First-principles data

## NaLiB12C2 [Pm, #6]
PBEsol results
mean distance from Li to its 12 nearest neighbours: 2.382 Å
mean distance from Na to its 12 nearest neighbours: 2.459 Å

## TaRu6Ga5 intermetallic [Cmmm, #65], (010) surface plane, thickness t = 19.2 Å
PET-MAD-S 1.6 (machine-learned potential) results
surface energy: 1.93 J/m²

## YRhZn4 intermetallic [F-43m, #216], neutral Zn vacancy defect, 24-atom supercell, referenced to the pure elements
PBEsol results
remark: doubtful
formation energy: 1.58 eV

## V7Ge [I4/mmm], (100) surface, 10.5 Å film
PBEsol results
surface energy: 2.56 J/m²

## IrTe5 [C2/m], (010) surface, 6.1 Å film
HSE06 results
work function: 4.93 eV

## TiPt2 intermetallic, (010) thin film, approx. thickness 8 Å, Ag instead of the outermost Pt
PBEsol+DMFT results
computed band gap: 0.00 eV

## VMnAl2 intermetallic [P4/mmm, #123], substitutional Ni impurity at the Mn site, site fraction 1/8
MACE-MPA-0 (machine-learned potential) results
substitution energy: -0.30 eV

## ScZr3Ru4 intermetallic [R-3m, #166], (10-10) surface plane, thickness t = 6.6 Å
HSE06 results
density of states within about 0.2 eV of the Fermi level: 0.563 states/eV per atom